Within PBEsol, Ti at the Si site of the Σ3 (112) symmetric tilt grain boundary about [1-10] in fluorite CoSi2 (0.96 solute atoms per nm²) (remark: not checked against measurements) is found to have a segregation energy from the same sort of site in bulk CoSi2 (negative if bound) (most stable site) of -0.63 eV.